Computed values

Q: What does r2SCAN+rVV10 give for ordered Ba$_{0.5}$Sr$_{0.5}$Al [Cmcm]?
A: The density of states within about 0.2 eV of the Fermi energy is 0.503 states/eV per atom.

Q: What does LDA give for a neutral germanium monovacancy (site 3 of 9) in ordered Sn$_{0.4375}$Ge$_{0.5625}$ [P3m1] (Ge-rich environment, 48 atoms per supercell) (remark: doubtful: it includes the strain energy of another functional's geometry)?
A: The ΔE$_{f}$ is 1.86 eV.

Q: What does r2SCAN give for the (100) surface of Hf2TaMoSi2 [Pmn21] (7.0 Å film)?
A: The γ$_{surf}$ is 2.82 J/m2.

Q: What does PBEsol give for a neutral N vacancy (site 1 of 4) in GaAl2N3 [C2/m] (48-atom cell) (remark: doubtful)?
A: The net μ$_{spin}$ per cell is 0.288 μB and the maximum spin magnetic moment on a single atom is 0.033 μB.

In the lab, undoped HfO2 (phase not stated) shows a band gap of 5.6 eV.
Task: estimate the DD-PBE0 result for a tungsten-on-hafnium substitution in OII-HfO$_{2}$ (1 out of 8) (remark: doubtful).
Answer: calculated largest energy gap near the Fermi level 2.337 eV

Task: estimate the r2SCAN+rVV10 result for the Co$_{2}$Sn$_{3}$ (0001) surface [P6$_{3}$/mmc] (film 18.9 angstroms in thickness).
Answer: E$_{vac}$ − E$_{F}$ 4.35 eV

Task: estimate the HSE06 result for Ti5Pd [P4/mmm] (remark: doubtful: it includes the strain energy of another functional's geometry).
Answer: ΔE$_{f}$ -0.20 eV per atom

Q: What does PBEsol give for MnFeTi$_{3}$O$_{8}$ [Cm] (remark: not the ground state; doubtful: the cell and its end members may not have kept one structure)?
A: The Fe$_{2}$Ti$_{3}$O$_{8}$–Mn$_{2}$Ti$_{3}$O$_{8}$ mixing energy (C2/m endmembers as reference) is 17.44 meV per atom.